{"formula": "additional cobalt atom in the amorphous Y2O3 matrix", "case": "total charge 0, sample mean over the set of cells", "xc": "r2SCAN", "remark": "not checked against measurements; a learned potential made the glass", "barrier to diffuse 10 Å from its lowest-energy site [eV]": 2.43}